HSE predicts that interstitial H near the interface of HfO2 on GaAs(110) (1.9 Å into the GaAs from interface 2, the lower (110) face of GaAs against HfO2, bonded to 1 As + 1 Ga at charge +1, bonded to 1 Ga at charge -1) (remark: one site in one model; this method missed its lab check) has an isotropic As-75 hyperfine coupling constant of the atom with the largest spin density, charge state 0 of 278.4 MHz. HSE predicts that the C3≡Si• center with its central Si replaced by As near the polar-face 4H-SiC/SiO2 interface (0.8 Å from the SiO2/4H-SiC(0001) Si-face interface (interface 1), on the 4H-SiC side) (remark: one site in one model; this method missed its lab check) has an isotropic As-75 hyperfine coupling constant of the atom with the largest spin density, charge state +1 of 1043.7 MHz. HSE gives V_Ga near the interface of an Al2O3 layer on the As-terminated In0.5Ga0.5As(001) surface (2.4 Å into In0.5Ga0.5As from interface 2, lower As-terminated (001) In0.5Ga0.5As against Al2O3, site bonded to 4 As) (remark: one site in one model; this method missed its lab check) an isotropic As-75 hyperfine coupling constant of the atom with the largest spin density, charge state -2 of 22.4 MHz.